DFT results

crystal & case & method & remark & result \\
\hline
reaction in which H$_{2}$O$_{2}$ in water oxidizes the indium–arsenic bond of the InAs model cluster In(OH)$_{2}$(H$_{2}$O)-AsH$_{2}$ & no extra waters treated explicitly, 1 molar etchant, oxidation in multiple steps & ωB97M-V/SMD//B3LYP-D4 & this method missed its lab check; B3LYP-D4 and ωB97M-V disagree, so the saddle may be misplaced; probably too high, as this functional overestimates saddles with a long O-O bond; the metal has fewer neighbors than in many solids, so may react far more easily than its film; the metal may hold too few waters; ωB97M-V's barriers on metals are below measured ones & Gibbs free energy of activation ΔG‡ at 25 °C for the greatest climb from the reactants or any previously reached minimum 127.8 kJ mol⁻¹; common logarithm of the transition-state theory (TST) rate per bond per second in 1 molar etchant at 25 °C -9.6 \\
the aqueous cleavage of the Y-O bond of YF2(H2O)-OY(OH)2(H2O) (a cluster model of Y2O3) by HF & 3 further explicit waters, etchant at 1 mol/L, a path on which the metal first binds the new group & LC-ωPBE-D3(BJ)/SMD//B3LYP-D4 & this method missed its lab check; the metal has fewer neighbors than in many solids, so may react far more easily than its film; the metal may hold too few waters; ωB97M-V's barriers on metals are below measured ones; forms with a further bridge, which can be much lower, were left out & Gibbs free energy of activation ΔG‡ at 25 °C for the greatest climb from the reactants or any previously reached minimum 28.5 kJ mol⁻¹; common logarithm of the transition-state theory (TST) rate per bond per second in 1 molar etchant at 25 °C 7.8 \\
the aqueous cleavage of the Ti-N bond of Ti(OOH)(OH)2-NHTi(OH)3 (a cluster model of titanium nitride in peroxide) by H3PO4 & 3 further explicit waters, etchant at 1 mol/L, a path on which the metal first binds the new group & ωB97M-V/SMD//B3LYP-D4 & this method missed its lab check; the metal has fewer neighbors than in many solids, so may react far more easily than its film; the metal may hold too few waters; ωB97M-V's barriers on metals are below measured ones; forms with a further bridge, which can be much lower, were left out & Gibbs free energy of activation ΔG‡ at 25 °C for the greatest climb from the reactants or any previously reached minimum 31.2 kJ mol⁻¹; common logarithm of the transition-state theory (TST) rate per bond per second in 1 molar etchant at 25 °C 7.3 \\
wet-etch step in which HF, with H$_{3}$O⁺ present, breaks the Si-Si bond of Si(OH)$_{2}$-Si on an edge of a ten-atom silicon cluster terminated by H (cluster model of the (100) Si face), in aqueous solution & reactants plus 3 explicit H2O, preformed etchant complex conc. 1 M, associative mechanism & ωB97M-V/SMD//B3LYP-D4 & this method missed its lab check; a lower path may exist & Gibbs free energy of activation ΔG‡ at 25 °C for the greatest climb from the reactants or any previously reached minimum 80.5 kJ mol⁻¹; lg(k/s⁻¹) per bond from Eyring theory at 25 °C and c(preassociated etchant) = 1 mol/L -1.3 \\
reaction in which H$_{2}$O$_{2}$ in water oxidizes the gallium–phosphorus bond of the GaP model cluster Ga(OH)$_{2}$(H$_{2}$O)-PH$_{2}$ & 2 extra explicit H2O, [etchant] = 1 M, multistep oxidation pathway & r2SCAN-D4/SMD//B3LYP-D4 & this method missed its lab check; the metal has fewer neighbors than in many solids, so may react far more easily than its film; the metal may hold too few waters; ωB97M-V's barriers on metals are below measured ones & Gibbs free energy of activation ΔG‡ at 25 °C for the greatest climb from the reactants or any previously reached minimum 57.1 kJ mol⁻¹; common logarithm of the transition-state theory (TST) rate per bond per second in 1 molar etchant at 25 °C 2.8 \\
aqueous oxidation of the Si-H bond in Si(OH)$_{3}$-H by H$_{2}$O$_{2}$ with NH$_{3}$ & +3 explicit H2O, [preassociated etchant] = 1 M, stepwise oxidation & r2SCAN-D4/SMD//B3LYP-D4 & this method missed its lab check & Gibbs free energy of activation ΔG‡ at 25 °C for the greatest climb from the reactants or any previously reached minimum 39.8 kJ mol⁻¹; lg(k/s⁻¹) per bond from Eyring theory at 25 °C and c(preassociated etchant) = 1 mol/L 5.8 \\
H$_{3}$PO$_{4}$-mediated Si–N bond scission by water at the SiF$_{2}$-NH unit of the SiF$_{2}$NH(SiH$_{2}$NH)$_{3}$ ring (silicon nitride cluster model, aqueous phase) & 1 M etchant, 3 more waters treated explicitly, associative channel, distinct from the lowest-lying path found & PBE0-D3(BJ)/SMD//B3LYP-D4 & this method missed its lab check; ωB97M-V's Si-N barriers are far below those from measured etch rates & Gibbs free energy of activation ΔG‡ at 25 °C for the greatest climb from the reactants or any previously reached minimum 42.0 kJ mol⁻¹ \\
rupture of the Si–N linkage of Si(NHSiH$_{3}$)$_{2}$(NH$_{2}$)-NH$_{2}$, a molecular model of silicon nitride, by HF together with HCl in aqueous medium & reactants plus 3 explicit H2O, preformed etchant complex conc. 1 M, associative mechanism & ωB97M-V/C-PCM//B3LYP-D4 & this method missed its lab check; ωB97M-V's Si-N barriers are far below those from measured etch rates & Gibbs free energy of activation ΔG‡ at 25 °C for the greatest climb from the reactants or any previously reached minimum 54.8 kJ mol⁻¹; lg(k/s⁻¹) per bond from Eyring theory at 25 °C and c(preassociated etchant) = 1 mol/L 3.2 \\
the aqueous cleavage of the Ga-N bond of GaCl2(H2O)-NHGa(OH)2(H2O) (a cluster model of GaN) by OH⁻ & 3 further explicit waters, etchant at 1 mol/L, hydrolysis & ωB97M-V/SMD//B3LYP-D4 & this method missed its lab check; the metal has fewer neighbors than in many solids, so may react far more easily than its film; the metal may hold too few waters; ωB97M-V's barriers on metals are below measured ones; forms with a further bridge, which can be much lower, were left out & Gibbs free energy of activation ΔG‡ at 25 °C for the greatest climb from the reactants or any previously reached minimum 59.1 kJ mol⁻¹; common logarithm of the transition-state theory (TST) rate per bond per second in 1 molar etchant at 25 °C 2.4 \\
the aqueous cleavage of the Si-C bond of SiF3-CF3 (a cluster model of a low-k film, as made or after a plasma) by HF2⁻ & 3 further explicit waters, etchant at 1 mol/L, a second alternative to the lowest path found, associative path & ωB97M-V/C-PCM//B3LYP-D4 & this method missed its lab check; rough, as a constrained structure stands in for a saddle & Gibbs free energy of activation ΔG‡ at 25 °C for the greatest climb from the reactants or any previously reached minimum 107.2 kJ mol⁻¹ \\
the aqueous cleavage of the Si-O bond of Si(OSiH3)F2-OSiH3 (a cluster model of SiO2) by F⁻ & 2 further explicit waters, etchant at 1 mol/L, associative path & r2SCAN-D4/SMD//B3LYP-D4 & this method missed its lab check & Gibbs free energy of activation ΔG‡ at 25 °C for the greatest climb from the reactants or any previously reached minimum 52.0 kJ mol⁻¹; common logarithm of the transition-state theory (TST) rate per bond per second in 1 molar etchant at 25 °C 3.7 \\
the aqueous cleavage of the Si-O bond of Si(OH)2-O in the ring Si(OH)2O(SiH2O)2 (a cluster model of strained SiO2) by two HF & 3 further explicit waters, etchant at 1 mol/L, its parts already together, associative path & PBE0-D3(BJ)/SMD//B3LYP-D4 & this method missed its lab check & Gibbs free energy of activation ΔG‡ at 25 °C for the greatest climb from the reactants or any previously reached minimum 55.1 kJ mol⁻¹; lg(k/s⁻¹) per bond from Eyring theory at 25 °C and c(preassociated etchant) = 1 mol/L 3.1 \\
rupture of the Si–N linkage of Si(NHSiH$_{3}$)(NH$_{2}$)$_{2}$-NHSiH$_{3}$, a molecular model of silicon nitride, by HF together with HCl in aqueous medium & reactants plus 3 explicit H2O, preformed etchant complex conc. 1 M, associative mechanism & ωB97M-V/SMD//B3LYP-D4 & this method missed its lab check; probably overstates the barrier, as another protonated group would leave first; ωB97M-V's Si-N barriers are far below those from measured etch rates & Gibbs free energy of activation ΔG‡ at 25 °C for the greatest climb from the reactants or any previously reached minimum 56.4 kJ mol⁻¹; lg(k/s⁻¹) per bond from Eyring theory at 25 °C and c(preassociated etchant) = 1 mol/L 2.9 \\
aqueous oxidation of the Si-Sb bond of SiH2(OH)-SbH2 (a cluster model of antimony-doped silicon) by ClO⁻ & 3 extra explicit waters, c(etchant) = 1 mol/L, oxidation in one step & ωB97M-V/C-PCM//B3LYP-D4 & this method missed its lab check; only the oxidant's O transfer was searched, and its Cl transfer may be much faster & Gibbs free energy of activation ΔG‡ at 25 °C for the greatest climb from the reactants or any previously reached minimum 38.8 kJ mol⁻¹; common logarithm of the transition-state theory (TST) rate per bond per second in 1 molar etchant at 25 °C 6.0 \\
aqueous Si–N cleavage of the Si(NHSiH$_{3}$)$_{3}$-NH$_{2}$ cluster model of SiN_x with water as the reactant and HF as the promoter & 1 M etchant, 3 more waters treated explicitly, associative channel, distinct from the lowest-lying path found & LC-ωPBE-D3(BJ)/SMD//B3LYP-D4 & this method missed its lab check; ωB97M-V's Si-N barriers are far below those from measured etch rates & Gibbs free energy of activation ΔG‡ at 25 °C for the greatest climb from the reactants or any previously reached minimum 51.1 kJ mol⁻¹ \\
aqueous Si–N cleavage of the Si(NHSiH$_{3}$)$_{2}$(NH$_{2}$)-NH$_{2}$ cluster model of SiN_x with water as the reactant and H$_{3}$PO$_{4}$ as the promoter & microsolvated by 3 extra waters, 1 mol/L etchant, associative route & ωB97M-V/C-PCM//B3LYP-D4 & this method missed its lab check; another of the molecules may react from a side branch more easily; ωB97M-V's Si-N barriers are far below those from measured etch rates & Gibbs free energy of activation ΔG‡ at 25 °C for the greatest climb from the reactants or any previously reached minimum 57.7 kJ mol⁻¹; common logarithm of the transition-state theory (TST) rate per bond per second in 1 molar etchant at 25 °C 2.7 \\
acid hydrolysis of the Si–N bond in the silicon nitride cluster model Si(NHSiH$_{3}$)F$_{2}$-NHSiH$_{3}$ by H$_{3}$O⁺ in aqueous solution & 3 additional explicit water molecules, 1 M etchant, associative mechanism, second alternative to the lowest pathway found & LC-ωPBE-D3(BJ)/SMD//B3LYP-D4 & this method missed its lab check; ωB97M-V's Si-N barriers are far below those from measured etch rates & Gibbs free energy of activation ΔG‡ at 25 °C for the greatest climb from the reactants or any previously reached minimum 62.4 kJ mol⁻¹ \\
aqueous-phase oxidation of Ge(SiH$_{3}$)F$_{2}$-SiH$_{3}$ (a cluster representing SiGe) at the Ge-Si bond by the HO$_{2}$⁻ ion & 3 further explicit waters, etchant at 1 mol/L, a third alternative to the lowest path found, multistep oxidation & PBE0-D3(BJ)/SMD//B3LYP-D4 & this method missed its lab check; rough, as a constrained structure stands in for a saddle; ωB97M-V's barriers for Ge and SiGe are far above those from measured etch rates & Gibbs free energy of activation ΔG‡ at 25 °C for the greatest climb from the reactants or any previously reached minimum 65.5 kJ mol⁻¹ \\
Si-Ge bond breaking by HF(aq) in SiGe modeled as a SiF$_{3}$-Ge(SiH$_{3}$)$_{3}$ cluster & microsolvated by 3 extra waters, 1 mol/L etchant, associative route & r2SCAN-D4/SMD//B3LYP-D4 & this method missed its lab check; B3LYP-D4 and ωB97M-V disagree, so the saddle may be misplaced; ωB97M-V's barriers for Ge and SiGe are far above those from measured etch rates & Gibbs free energy of activation ΔG‡ at 25 °C for the greatest climb from the reactants or any previously reached minimum 55.1 kJ mol⁻¹; common logarithm of the transition-state theory (TST) rate per bond per second in 1 molar etchant at 25 °C 3.1 \\
the aqueous oxidation of the Ge-Ge bond of GeH2(GeH3)-GeH3 (a cluster model of germanium) by H2O2 & 4 further explicit waters, etchant at 1 mol/L, one-step oxidation & LC-ωPBE-D3(BJ)/SMD//B3LYP-D4 & this method missed its lab check; ωB97M-V's barriers for Ge and SiGe are far above those from measured etch rates & Gibbs free energy of activation ΔG‡ at 25 °C for the greatest climb from the reactants or any previously reached minimum 189.1 kJ mol⁻¹; common logarithm of the transition-state theory (TST) rate per bond per second in 1 molar etchant at 25 °C -20.3 \\
Si(CH$_{3}$)(OH)$_{2}$-NHSiH$_{3}$ + NH$_{4}$⁺/F⁻ (aqueous Si–N cleavage, SiCN cluster model) & reactants plus 3 explicit H2O, preformed etchant complex conc. 1 M, associative mechanism & r2SCAN-D4/SMD//B3LYP-D4 & this method missed its lab check; ωB97M-V's Si-N barriers are far below those from measured etch rates & Gibbs free energy of activation ΔG‡ at 25 °C for the greatest climb from the reactants or any previously reached minimum 54.5 kJ mol⁻¹; lg(k/s⁻¹) per bond from Eyring theory at 25 °C and c(preassociated etchant) = 1 mol/L 3.2 \\
reaction of H$_{3}$PO$_{4}$ with Ge(OH)$_{3}$–OSiH$_{3}$ (model compound for oxidized SiGe) that cleaves the Ge–O linkage in aqueous solution & no explicit water beyond the model, etchant concentration 1 mol·L⁻¹, secondary associative path (not the lowest found) & PBE0-D3(BJ)/SMD//B3LYP-D4 & this method missed its lab check & Gibbs free energy of activation ΔG‡ at 25 °C for the greatest climb from the reactants or any previously reached minimum 47.9 kJ mol⁻¹ \\
Mo-O bond breaking by H$_{3}$PO$_{4}$(aq) in MoO$_{3}$ modeled as a MoO$_{2}$(OH)-OMoO$_{2}$OH cluster & no extra explicit waters, [etchant] = 1 mol/L, route where the incoming group first coordinates the metal & LC-ωPBE-D3(BJ)/SMD//B3LYP-D4 & this method missed its lab check; the metal has fewer neighbors than in many solids, so may react far more easily than its film; the metal may hold too few waters; ωB97M-V's barriers on metals are below measured ones; forms with a further bridge, which can be much lower, were left out & Gibbs free energy of activation ΔG‡ at 25 °C for the greatest climb from the reactants or any previously reached minimum 36.5 kJ mol⁻¹; common logarithm of the transition-state theory (TST) rate per bond per second in 1 molar etchant at 25 °C 6.4 \\
the aqueous cleavage of the Si-N bond of Si(OSiH3)2(NH2)-NHSiH3 (a cluster model of silicon oxynitride) by H3PO4 with H3O⁺ & 3 further explicit waters, etchant at 1 mol/L, its parts already together, associative path & r2SCAN-D4/SMD//B3LYP-D4 & this method missed its lab check; probably overstates the barrier, as another protonated group would leave first; ωB97M-V's Si-N barriers are far below those from measured etch rates & Gibbs free energy of activation ΔG‡ at 25 °C for the greatest climb from the reactants or any previously reached minimum 21.4 kJ mol⁻¹; lg(k/s⁻¹) per bond from Eyring theory at 25 °C and c(preassociated etchant) = 1 mol/L 9.0 \\